{"compound": "hexagonal gallium nitride", "system": "Cd substituting for Ga complexed with Ca substituting for Ga, charge -1, spin 1/2, about Cs symmetry, nucleus: N with 4 Ga at 1.93 to 1.96 Å, 2.91 Å from the atom with the most spin, mean of 2 alike", "method": "r²SCAN on HSE06 geometries", "remark": "in a test radical the isotropic part was over 25% off the all-electron value", "isotropic ¹⁴N hfcc [MHz]": 3.04, "dipolar hyperfine coupling T of ¹⁴N (A∥ = A_iso + 2T) [MHz]": 2.33}